DFT results

compound	space group	system	method	remark	result
Ga3SnTe4	C2/m	-	r²SCAN+rVV10	-	average volume per atom 32.2 Å³ per atom
Fe₄Pt₃Ga	I4/mmm	-	DFT-r2SCAN	-	average volume per atom 13.7 Å³ per atom
Ba31O30(OH)Br	C2	-	DFT-r2SCAN	-	shear modulus 31 GPa; elastic modulus 81 GPa
W₂TeI₂	Cmcm	(100) slab	r²SCAN+rVV10	-	E_surf 0.12 J m⁻²
Hf₈B₄O₃	R3̄m	-	DFT-r2SCAN	-	shear modulus 100 GPa; elastic modulus 251 GPa
MgZnAl₂O₅	P3m1	(011̄2) slab	DFT-r2SCAN	may be polar	E_surf 1.27 J m⁻²
Nd₂PdO₄	Cmce	-	DFT-HSE06	4f levels left out	computed minimum direct energy gap 1.62 eV; computed band gap with SOC 1.52 eV
Ag2MnTeO6	P6322	(0001) surface	the study of adsorption in HSE06+D4 (starting from r²SCAN's structures)	-	E_ads of CO (HSE06+D4) -0.83 eV
Hf₁₂C₈As₃	P6₃/mcm	-	DFT-r2SCAN	-	average volume per atom 14.7 Å³ per atom
RbKNa₂Bi₂Si₂O₇(CO₃)₂	P1	(001) slab	r²SCAN+rVV10	-	semi-local DFT electron affinity (EA) 1.60 eV; E_vac − E_VBM (semilocal DFT) 5.80 eV
Sr₆Mg₂Cd₁₂ZnAs₁₄	P3̄	element: Zn	a learned potential, harmonic, on a structure that the potential relaxed and DFT didn't	-	frequency of the softest zone-centre optic mode with a machine-learning interatomic potential (negative when imaginary) -58 cm^-1; ML-potential frequency of the top Gamma-point phonon excluding the LO shift 265 cm^-1; lowest phonon frequency at cell-doubling wavevectors from a machine-learning potential (negative if imaginary) -63 cm^-1; MLIP minimum phonon frequency ω_min (negative if imaginary, otherwise 0) -63 cm^-1; upper limit of the phonon spectrum predicted by an ML potential 269 cm^-1
La₂YMgO₅Cl	Pcca	-	r²SCAN+rVV10, with faces that a learned potential relaxed and DFT didn't	-	E_form of a 5 nm particle from MLFF-relaxed slabs not re-relaxed in DFT -3.432 eV atom⁻¹
PtSc16Si15O56	R-3m	-	DFT-r2SCAN	-	enthalpy of formation -3.29 eV atom⁻¹
Ba₂BiInSe₅	Pnma	(011) slab	r²SCAN+rVV10	-	E_surf 0.34 J m⁻²
Zr₃AlGe₂Si₃	Cmcm	(331) slab	DFT-r2SCAN	-	work function φ 4.19 eV
MgInAlSiO₆	R3	-	DFT-r2SCAN	-	B0 209 GPa